Computed values

HSE06 hybrid DFT run on Li2LaAlO4 (lithium lanthanum aluminum oxide) (I-42m) finished: magnetization M = 0.00 μB per atom
HSE06 hybrid DFT run on TeO3 (Im-3) finished: magnetization M = 0.00 μB per atom
HSE06 hybrid DFT run on MgTa2O6 (magnesium tantalate) (Fddd) finished: magnetization M = 0.00 μB per atom
r2SCAN meta-GGA run on LiGa2PN4 (I-4) finished: magnetization M = 0.00 μB per atom
r2SCAN meta-GGA run on CuAl2 (copper dialuminide) (Fddd) finished: magnetization M = 0.00 μB per atom
HSE06+D3 run on Ba3Ag(PF6)8 (Amm2) (remark: the magnetic order is undecided) finished: magnetization M = 0.02 μB per atom
r2SCANh run on Ga16Sn7RuO40 (gallium tin ruthenium oxide) (P1) (remark: the magnetic order is undecided) finished: magnetization M = 0.03 μB per atom
r2SCAN meta-GGA run on TeO2 (tellurium dioxide) (P2_1/c) finished: magnetization M = 0.00 μB per atom
HSEsol run on Sc-Pt-Al compound ScPtAl (Pnma) finished: magnetization M = 0.00 μB per atom
r2SCAN meta-GGA run on Zr-Ga compound ZrGa2 (Cmmm) finished: magnetization M = 0.00 μB per atom
r2SCAN meta-GGA run on Co3As (cobalt arsenide) (Fm-3m) finished: magnetization M = 1.14 μB per atom
r2SCAN+rVV10 run on MgBeTe2 (magnesium beryllium telluride) (P4_12_12) finished: magnetization M = 0.00 μB per atom
r2SCAN+rVV10 run on HfSe2I2 (C2/m) finished: magnetization M = 0.00 μB per atom
r2SCAN meta-GGA run on Ag2BeGeSe4 (I-4) finished: magnetization M = 0.00 μB per atom
r2SCAN meta-GGA run on Ca2TiO3 (calcium titanium oxide) (P6_3/mmc) finished: magnetization M = 0.00 μB per atom
rev-vdW-DF2 run on Zr2TeI2 (R3m) finished: magnetization M = 0.00 μB per atom
r2SCAN meta-GGA run on Al4Nb3O14 (aluminum niobium oxide) (P-1) (remark: the magnetic order is undecided) finished: magnetization M = 0.05 μB per atom
r2SCAN meta-GGA run on Pr-Ni-Sn compound PrNiSn3 (Cmmm) (remark: 4f moments left out) finished: magnetization M = 0.00 μB per atom
r2SCAN meta-GGA run on Sc-Ti-Tc compound ScTi2Tc2 (R-3m) finished: magnetization M = 0.00 μB per atom
HSE06 hybrid DFT run on K3Gd3O5NH (C2/m) (remark: the magnetic order is undecided) finished: magnetization M = 0.00 μB per atom
r2SCAN meta-GGA run on CrTi4N5 (chromium titanium nitride) (C2/m) finished: magnetization M = 0.00 μB per atom
r2SCAN meta-GGA run on ScMo3B8 (Fmmm) finished: magnetization M = 0.00 μB per atom
r2SCAN+U run on Sr2FeTiO6 (strontium iron titanium oxide) (P4/mmm) (remark: the magnetic order is undecided) finished: magnetization M = 0.40 μB per atom
r2SCAN+rVV10 run on FrTh2As3 (francium thorium arsenide) (P-3m1) finished: magnetization M = 0.00 μB per atom